Calculated properties

formula  space group  method  valence-band separation E$_{v1}$ − E$_{v2}$ [eV]
CuCdVO4  Cmcm  r2SCAN  0.06
KLaO2  P63/mmc  r2SCAN  0.00
C$_{4}$H$_{8}$Br$_{4}$Si  P$\bar{4}$2$_{1}$c  r2SCAN+rVV10  0.00
Rb$_{2}$GeCl$_{5}$F  I4mm  r2SCAN+rVV10  0.10
Re$_{2}$PtBa$_{4}$O$_{12}$  C2/m  r2SCAN  0.23
AgLaTe$_{2}$  P2$_{1}$/c  r2SCAN+rVV10  0.02
KLiAg2Cl4  I222, No. 23  r2SCAN+rVV10  1.47
Ti2O(PO4)2·H2O  P21  r2SCAN  0.00
ZnLiRbO$_{2}$  I$\bar{4}$m2  r2SCAN  0.09
AcRbSeS  R3m  r2SCAN+rVV10  0.00
NbLa$_{3}$O$_{7}$  C222$_{1}$  r2SCAN  0.00
ScNd$_{3}$O$_{6}$  R$\bar{3}$  r2SCAN  0.00
SrGe$_{4}$O$_{9}$  P321  r2SCAN  0.00
Tl2HgF4  Cmmm  r2SCAN  0.97
C$_{11}$H$_{14}$ClNOS  P2$_{1}$  r2SCAN+rVV10  0.00
zinc-blende ZnTe  -  r2SCAN+rVV10  0.00
AgSiP  R3m  r2SCAN  0.89
strontium orthotitanate (Sr$_{2}$TiO$_{4}$)  P2$_{1}$/c  r2SCAN  0.00
C$_{14}$H$_{12}$Cl$_{2}$N$_{2}$  P2$_{1}$/c  r2SCAN+rVV10  0.00
BaSmAuTe3  Cmcm  r2SCAN+rVV10  0.05
BeNa$_{2}$GeTe$_{4}$  I$\bar{4}$  r2SCAN+rVV10  0.59
C18H12N6NiS4  P-1  r2SCAN+rVV10  0.83
SnAl$_{4}$S$_{7}$  Pc  r2SCAN  0.00
YAuS2  P63/mmc  r2SCAN+rVV10  0.00